Computed values

Compound; System; Method; Remark; Log10 of the rate of crossing the barrier in s⁻¹ (from the gas at 1 Torr, per free site, 250 °C); Log10 of the rate of crossing the barrier in s⁻¹ (from the gas at 1 Torr, per free site, 600 °C); Log10 of the rate constant of crossing the barrier in s⁻¹ (from the adsorbed state, 25 °C); Log10 of the rate constant of crossing the barrier in s⁻¹ (from the adsorbed state, 250 °C); Log10 of the rate constant of crossing the barrier in s⁻¹ (from the adsorbed state, 600 °C)
bare rutile SnO₂(110) slab; etch step CH3F(g) → CH3 (on 1 O) + F (on 1 Sn) (CH3F breaking its C-F bond), 1.29 nm² surface cell; transition-state theory on rev-vdW-DF2//r²SCAN+rVV10; "not checked against measurements; sensitive to the slab's thickness"; -4.6; -1.7; -11.4; -1.5; 3.8